Calculated properties

parallel bilayer of CdI2-type ZnBr2 in AbC BcA stacking, bottom-up stacking notation, uppercase anions / r2SCAN+rVV10 / interlayer separation measured between the facing planes of atoms 3.304 Å / LB mode frequency (rigid-layer approximation) 28.1 cm-1
amorphous Ga-Zn oxide (Ga:Zn = 5:1), Ga atom (bonded to 4 O at 1.80 to 1.90 Å), defect-free, quenched sample 6 / LAK on r2SCAN geometries (remark: such values missed their lab check; a learned potential made the glass; the sign means little, as η is near 1) / NQCC C_Q for Ga-71 -11.7 MHz
a single H adatom on Au(111) / PBEsol (remark: not checked against measurements) / atomic adsorption energy with respect to the isolated atom (negative means binding) -2.315 eV
wurtzite GaN, Ca dopant on a Ga site adjacent to a Zn dopant on a Ga site, charge -1, spin 1/2, about Cs symmetry, nucleus: Ga with 4 N at 1.92 to 1.94 Å, 1.92 Å from the atom with the most spin, mean of 2 alike / HSE06 (remark: the isotropic part lacks core polarization) / smallest-magnitude principal value of the ⁶⁹Ga hyperfine tensor -95.4 MHz / ⁶⁹Ga principal hyperfine coupling constant (second largest in magnitude) -97.7 MHz / largest-magnitude principal value of the ⁶⁹Ga hyperfine tensor -99.2 MHz
aqueous conversion of [Sn(HPO4)(OH)3(H2O)2]⁻ (octahedral, singlet, ligand bound by 1 phosphoryl O, protonated at phosphoryl O) to [Sn(H2PO4)(OH)4(H2O)]⁻ (octahedral, singlet, ligand bound by 1 phosphoryl O, protonated at phosphoryl O ×2), balanced by liquid water; ligand, in any protonation state: phosphate / LC-ωPBE-D3(BJ)/SMD//B3LYP-D4 with no outer waters (remark: not checked against measurements) / standard free energy change ΔG° at 25 °C -0.2 kJ/mol
a single In adatom on bare tetragonal W2N(001), of the β-Mo2N type / rev-vdW-DF2 (remark: the surface is metastable, as it has a lower form) / d(ad–W), shortest, most stable site 2.90 Å / vertical distance above the outermost atom of the clean surface, at the minimum-energy site 1.72 Å / Bader charge at the most stable site -0.01 e / absolute Hirshfeld spin moment of the adatom at its most stable site 0.00 μ_B
indium zinc oxide (amorphous, 5 In per 1 Zn), In atom (bonded to 6 O; 2.81 Å from the defect) at interstitial H (charge +1; as a hydroxyl; nearest metals In at 2.6 Å, In at 2.7 Å, In at 2.7 Å, In at 2.8 Å and In at 2.8 Å) / r2SCAN (remark: not checked against measurements; a learned potential made the glass; without the cell's charged background, about 0.2 eV higher per unit of positive charge; with the core hole its sign may differ) / initial-state In 1s core-level binding energy shift relative to the In average in the defect-free film -0.54 eV / ΔE_B(In 1s, initial state) with respect to the same site in the defect-free cell -0.19 eV
sphalerite (ZnS), F dopant on a S site / G0W0@r2SCAN + r2SCAN relaxation energies (remark: the host's gap may be too narrow; not converged with the cell's size; not checked against measurements) / transition level (-/+) above E_v 2.90 eV
dmbd adsorbed on Al/Ru-terminated RuAl(110), dmbd: 2,3-dimethylbutadiene / detailed balance with unit sticking on rev-vdW-DF2 (remark: this method missed its lab check on binding energies) / common logarithm of the desorption rate coefficient k_des in s⁻¹ at 200 °C -5.3 / common logarithm of the desorption rate coefficient k_des in s⁻¹ at 300 °C -1.2 / common logarithm of the desorption rate coefficient k_des in s⁻¹ at 400 °C 1.6
hafnon (HfSiO4), F dopant on an O site adjacent to a P dopant on a Si site, charge -1, spin 1/2, about C1 symmetry, nucleus: Hf with 8 O at 2.04 to 2.29 Å, 3.46 Å from the atom with the most spin / HSE06 (remark: this charge is never the stable one; the isotropic part lacks core polarization) / isotropic hyperfine coupling constant of ¹⁷⁷Hf -4.71 MHz / ¹⁷⁷Hf dipolar HFC A_dip (A∥ = A_iso + 2A_dip) -0.19 MHz
rupture of the silicon–oxygen bond of the low-k organosilicate model compound Si(CH3)F2-OSiH3 by H3PO4 in an aqueous medium, 3 additional explicit H₂O, etchant at 1 mol L⁻¹, associative reaction path / ωB97M-V/SMD//B3LYP-D4 (remark: this method missed its lab check) / electronic energy of the pre-reaction complex with respect to the separated reactants -28.2 kJ/mol / electronic energy of TS1 (Si–O bond formation) relative to the isolated reactants -18.7 kJ/mol / electronic energy of adduct IM1 with respect to the separated reactants -21.5 kJ/mol / ΔE_elec of the H-transfer transition state TS2 vs. separated reactants 1.8 kJ/mol / INT2 (adduct) electronic energy relative to infinitely separated reactants -11.0 kJ/mol / electronic energy of the silicon–oxygen bond cleavage transition state (TS3) referenced to the infinitely separated reactants -10.3 kJ/mol
diamond cubic Si, Pd in an interstitial position, charge state 0, defect concentration 1×10²⁰ cm⁻³, T = 300 K, within the RTA / HSE06 (partly with r2SCAN force constants) + T-matrix and Boltzmann transport (remark: the same calculation in r2SCAN missed its lab check; rough, as an atom is too loosely held to be harmonic) / vibrational frequency below which modes carry 50% of the phonon heat flux 3.5 THz / phonon mean free path ℓ at which the normalised accumulated κ is 50% 120 nm
molecular O2 interstitial defect in low-density a-InGaZnO4 (4.75 g/cc), adjacent to a void, where the 0 charge state is a spin-triplet O2 molecule with one O coordinated to Zn at 2.42 Å and the other to no cation / HISS (remark: a learned potential made the glass; not checked against measurements, and a related check on crystals missed; one site in one model) / transition level (2-/0) below E_c 0.69 eV / acceptor level (-/0) below E_c 0.84 eV / double acceptor level (2-/-) below E_c 0.55 eV
two-step (AB) thermal ALD of Co on single-crystal Co(0001), A = Co(CO)3(NO), B = O2, doses: 10 Pa for 2 s then 100 Pa for 10 s, with 5 s purges / a mean-field microkinetic model on RPBE//rev-vdW-DF2 (worse than guessing on published processes) (remark: this model missed its lab check; the growth of metal is probably false, as such processes give oxides; the model has no sink for the precursor's carbon, so any that stays limits growth; self-limited growth, with solid Co3O4 favoured; not yet steady) / net Co growth per cycle at 200 °C 0.98 atoms/nm²
one Sb atom adsorbed on O-covered TiN(111) (1 ML O at the positions of the next N plane) / RPBE (remark: not checked against measurements; an idealized termination) / atomic adsorption energy with respect to the isolated atom (negative means binding) -0.228 eV
zinc-blende InAs (F-43m, cubic), vanadium dopant on an In site, neutral defect with 2 unpaired electrons, concentration 1 × 10²⁰ cm⁻³ / PBEsol (partly with r2SCAN force constants) + T-matrix and Boltzmann transport (remark: the same calculation in r2SCAN missed its lab check; leaves out scattering by the defect's spin or reorientation; the host's gap nearly or wholly closes in this functional) / phonon thermal conductivity at 200 K 21.8 W m⁻¹ K⁻¹ / phonon thermal conductivity at 400 K 10.9 W m⁻¹ K⁻¹ / phonon thermal conductivity at 600 K 7.02 W m⁻¹ K⁻¹
amorphous-phase In2O3, O atom (bonded to 4 In; 2.44 Å from the defect) at interstitial H (charge -1; as H on metal; nearest metals In at 2.1 Å, In at 2.2 Å, In at 2.4 Å, In at 2.5 Å and In at 3.2 Å) / LAK on r2SCAN geometries (remark: such values missed their lab check; a learned potential made the glass; usually not the lowest form at this charge; includes a lasting rearrangement of the glass) / NQCC C_Q for ¹⁷O 1.77 MHz
orthorhombic Hf0.5Zr0.5O2 between TiN(111) electrodes, O atom (bonded to 1 Zr at 2.02 Å and 3 Ti at 2.09 to 2.11 Å; 3.0 Å from the defect's centre; 1.1 Å outside the electrode's outer plane that the polarization points towards) at interstitial N (1.4 Å outside the electrode's outer plane that the polarization points towards) in a stack / LAK ΔSCF on r2SCAN geometries (remark: atoms' shifts narrowly missed their lab check; one small model of the interface; the stack's own moments are left out) / E_B(O 1s, with defect) − E_B(O 1s, same atom without defect) -0.08 eV
reactant complex for gas-phase abstraction from Zn(C2H5)2 by atomic chlorine to give Zn(CH3CH)(C2H5) and HCl, doublet state / ωB97X-D3(BJ) / r_C–H (bond cleaved in the reaction) 1.10 Å / Mayer bond index of the C-H bond that the reaction cleaves 0.95 / Cl–H distance (bond formed in the reaction) 3.19 Å / bond order (Mayer) of the Cl–H bond formed on going from reactants to products 0.00
adsorbate-free W (110) facet, intact adsorbed H2S, θ = 0.88 nm⁻² / r2SCAN on r2SCAN+rVV10 geometries (remark: at best metastable, as a reacted form is lower) / work function with the adsorbate present 4.30 eV
gallium zinc oxide (amorphous, 1 Ga per 5 Zn), O atom (bonded to 4 Zn; 3.16 Å from the defect) at an O vacancy (charge 0; the missing O was bonded to 1 Ga and 3 Zn; nearest metals Zn at 1.5 Å, Zn at 1.6 Å, Zn at 1.6 Å, Ga at 2.6 Å and Zn at 3.2 Å) / LAK on r2SCAN geometries (remark: such values missed their lab check; a learned potential made the glass) / NQCC C_Q for ¹⁷O -2.00 MHz
polar Pca2_1 ZrO2(001) slab between the N faces of two MoN(0001) electrodes shorted together, thickness 8 cation planes, NiAs-structured MoN strained in plane to the ferroelectric, atomically sharp interfaces, monodomain, polarization with respect to the cubic fluorite phase / LDA on r2SCAN+rVV10 geometries (remark: the same calculation in r2SCAN+rVV10 missed its lab check; the electrode is strained by up to 7.6%; an electrode reconstructed; includes any change in the interface's bonding) / Φ_n(P away from electrode) − Φ_n(P toward electrode) -1.65 eV
polar Pca2_1 Hf0.5Zr0.5O2(001) slab between the N faces of two TiN(111) electrodes shorted together, 6 cation layers, ordered alloy, rock-salt TiN strained to match the film, abrupt interfaces, single domain, polarization referenced to cubic fluorite / r2SCAN+rVV10 (remark: not checked against measurements) / lower principal value of the electrode's lattice-mismatch strain when fitted to the film (positive if stretched) 1.2 % / maximum in-plane principal strain applied to the electrode to match the film (positive for tension) 1.4 %
interstitial oxygen near the interface between Si2N2O and Si(001), 0.6 Å from interface 2 into the Si, q = 0: bonded to 2 Si, q = -2: bonded to 2 Si / HSE06 (remark: one site in one model; shallow levels aren't counted; the defect moves or rebonds away from this site) / stable charge q for E_V ≤ E_F ≤ E_C of Si 0.00 e